DFT results

* GaHfZr2 (Fm-3m): r2SCAN+rVV10 near-Fermi-level density of states (DOS, window half-width ≈ 0.2 eV) 1.318 states/eV per atom, average electron speed at the Fermi level 2.544 10⁵ m/s
* BiCuH4 (Cmmm), 4 GPa: rev-vdW-DF2 cell volume per atom 10.6 Å³/atom
* GeO8Pb2Si (Cmm2), +1.5% (010) biaxial strain, out-of-plane dimension fixed: PET-MAD-S 1.6 (machine-learned potential) strain-induced change in total energy 7.951 meV per atom, average in-plane normal stress (+ tensile, − compressive) 7.420 GPa
* La2Sb (I4/mmm), under biaxial strain of +1.6% in the (001) plane: PBE near-Fermi-level density of states (DOS, window half-width ≈ 0.2 eV) 1.344 states/eV per atom, strain-induced change in total energy 4.885 meV per atom, average in-plane normal stress (+ tensile, − compressive) 1.392 GPa
* Y4InN5 (R-3m): PET-OMat-S (machine-learned potential) cell volume per atom 14.4 Å³/atom
* Ge4NiPd3 (Pm): PET-OMat-S (machine-learned potential) formation energy -0.39 eV atom⁻¹
* 2H-tungsten diselenide, 0.5 GPa: PBEsol0 theoretical Eg (direct) 2.892 eV [expt.: WSe2 (2H, P63/mmc) at ambient pressure: smallest direct gap = 1.73 eV]
* aluminum nitride (AlN), freestanding sheet: PBE lattice parameter a 3.126 angstrom, mean nearest-neighbor separation 1.805 angstrom, distance between the outermost atomic planes 0.000 angstrom
* SnPtS3Se (P3m1), -2.4% biaxial strain in the (0001) plane: r2SCAN+rVV10 strain-induced change in total energy 15.67 meV per atom, average in-plane normal stress (+ tensile, − compressive) -4.909 GPa
* IMg2P (P3m1): PET-MAD-S 1.6 (machine-learned potential) bulk elastic modulus 47 GPa
* Fe2PtRu (P4/mmm): PBEsol (remark: not the ground state) near-Fermi-level density of states (DOS, window half-width ≈ 0.2 eV) 1.653 states/eV per atom, spin polarization near the Fermi level -21.46 %, highest spin magnetic moment among all atomic sites 2.929 μ_B
* GaVS2Se2 (P-4m2), -3% biaxial strain in the (001) plane: LDA total magnetic moment per atom 0.16 μB per atom
* N8Si3Zr3 (R3): revPBE (remark: doubtful: it includes the strain energy of another functional's geometry) formation energy -1.10 eV atom⁻¹
* Ca4O5Zn (I4/mmm): MACE-MPA-0 (machine-learned potential) (remark: without LO-TO splitting) highest-frequency Γ mode without LO–TO splitting 589 cm⁻¹
* Hf2N5NbTi2 (R3m), +1% (0001) biaxial strain, out-of-plane dimension fixed: PBE mean nearest-neighbor separation 2.205 angstrom, shortest Hf–neighbor distance in the first coordination shell 2.218 angstrom, maximum first-shell Hf–neighbour separation r_max 2.269 angstrom
* La2ScO2 (I4/mmm): SevenNet-l3i5 (machine-learned potential) elastic stiffness coefficient c44 14.00 GPa, Poisson's ratio (Hill) 0.277, longitudinal wave velocity of the polycrystalline aggregate 3.694 km s⁻¹, polycrystalline transverse sound velocity 2.051 km s⁻¹, elastic Debye temperature θD 224.7 K